Calculated properties

- Q³ α-cristobalite SiO₂(101) surface (4.9 SiOH nm⁻²), loss peak (mostly the O-H stretch of weakly hydrogen-bonded OH bonded to Si) in the infrared difference spectrum (after less before, reacting groups only, field normal to the surface, 20 cm-1 line width) of the step O-SiMe3* + WF6 → O-WF5* + SiMe3F (earlier: SiMe3(NMe2) binds at O-H and loses NMe2 as HNMe2), 1.6 nm² cell: r2SCAN+rVV10 (remark: not checked against measurements; the product may have lower forms) integrated IR intensity of a single line as high as the loss peak, per cell 45 km/mol